Crystal, Symmetry, System, Theory, Remark, Electronic density of states near the Fermi level (within about 0.2 eV) [states/eV per atom]
(112̄0)-oriented PtNiAl₃ surface, No. 156, 8.3 Å slab, LDA, -, 0.346
(112̄0)-oriented TiTaCN surface, No. 160, 6.1 Å slab, PBE, doubtful, 0.423